Ba2LaPd9 [R-3m] was studied in r2SCAN, where its real part of the dielectric function at 633 nm equals 1.2 and its Im(ε) at 633 nm equals 21. CsCl-type LaAs was studied in r2SCAN+rVV10, where its real part of the dielectric function at 633 nm equals 13 and its Im(ε) at 633 nm equals 4.1. Ir2NbSi [Cmcm] was studied in r2SCAN, where its real part of the dielectric function at 633 nm equals 8.3 and its Im(ε) at 633 nm equals 32. rhombohedral Mg3Ga2 [R-3c] was studied in r2SCAN, where its real part of the dielectric function at 633 nm equals 11 and its Im(ε) at 633 nm equals 55. rhombohedral YMg3Rh8 [R3m] was studied in r2SCAN, where its real part of the dielectric function at 633 nm equals -17 and its Im(ε) at 633 nm equals 24. tetragonal CaRh4Si3 [P4/mmm] was studied in r2SCAN, where its real part of the dielectric function at 633 nm equals -0.82 and its Im(ε) at 633 nm equals 20. Within r2SCAN, tetragonal Ag4Te [I4/m] is found to have a real part of the dielectric function at 633 nm of 4.6 and an Im(ε) at 633 nm of 19. MgHfNi2 [Fm-3m] was studied in r2SCAN, where its real part of the dielectric function at 633 nm equals 1.6 and its Im(ε) at 633 nm equals 9.7.